First-principles data

Boltzmann transport with scattering in proportion to the density of states (r²SCAN's bands fitted to HSE06's, with spin-orbit coupling) predicts that ordered Sn0.75Ge0.25 in Pmn2_1 (temperature: 300, bands: hse06, doping: 20) has a S (n-type, 10²⁰ cm⁻³, 300 K, τ ∝ 1/DOS) of -2 μV K⁻¹ and a Seebeck coefficient α at 300 K for 10²⁰ cm⁻³ hole doping with relaxation time τ ∝ 1/DOS of 21 μV K⁻¹.

Boltzmann transport with scattering in proportion to the density of states (r²SCAN's bands fitted to HSE06's, with spin-orbit coupling) gives Ca2La3GeAs2N in Cmcm (temperature: 300, bands: hse06, doping: 20) a S (n-type, 10²⁰ cm⁻³, 300 K, τ ∝ 1/DOS) of -22 μV K⁻¹ and a Seebeck coefficient α at 300 K for 10²⁰ cm⁻³ hole doping with relaxation time τ ∝ 1/DOS of 15 μV K⁻¹.

Boltzmann transport with scattering in proportion to the density of states (r²SCAN's bands fitted to HSE06's, with spin-orbit coupling) predicts that Li2LaScMg2Sb4 in P-3m1 (temperature: 300, bands: hse06, doping: 20) has a S (n-type, 10²⁰ cm⁻³, 300 K, τ ∝ 1/DOS) of -89 μV K⁻¹ and a Seebeck coefficient α at 300 K for 10²⁰ cm⁻³ hole doping with relaxation time τ ∝ 1/DOS of 20 μV K⁻¹.

Boltzmann transport with scattering in proportion to the density of states (r²SCAN's bands fitted to HSE06's, with spin-orbit coupling) predicts that Ba3SiO in I4/mcm (temperature: 300, bands: hse06, doping: 20) has a S (n-type, 10²⁰ cm⁻³, 300 K, τ ∝ 1/DOS) of -33 μV K⁻¹ and a Seebeck coefficient α at 300 K for 10²⁰ cm⁻³ hole doping with relaxation time τ ∝ 1/DOS of 68 μV K⁻¹.

Boltzmann transport with scattering in proportion to the density of states (r²SCAN's bands fitted to HSE06's, with spin-orbit coupling) gives BiCuTeSe in R3m (temperature: 300, bands: hse06, doping: 20) a S (n-type, 10²⁰ cm⁻³, 300 K, τ ∝ 1/DOS) of 12 μV K⁻¹ and a Seebeck coefficient α at 300 K for 10²⁰ cm⁻³ hole doping with relaxation time τ ∝ 1/DOS of 31 μV K⁻¹.

Boltzmann transport with scattering in proportion to the density of states (r²SCAN's bands fitted to HSE06's, with spin-orbit coupling) predicts that LaScNi2Bi2 in P-4m2 (temperature: 300, bands: hse06, doping: 20) has a S (n-type, 10²⁰ cm⁻³, 300 K, τ ∝ 1/DOS) of -172 μV K⁻¹ and a Seebeck coefficient α at 300 K for 10²⁰ cm⁻³ hole doping with relaxation time τ ∝ 1/DOS of 41 μV K⁻¹.

Boltzmann transport with scattering in proportion to the density of states (r²SCAN's bands fitted to HSE06's, with spin-orbit coupling) predicts that Ba3Bi2O in Pbam (temperature: 300, bands: hse06, doping: 20) has a S (n-type, 10²⁰ cm⁻³, 300 K, τ ∝ 1/DOS) of -114 μV K⁻¹ and a Seebeck coefficient α at 300 K for 10²⁰ cm⁻³ hole doping with relaxation time τ ∝ 1/DOS of 63 μV K⁻¹.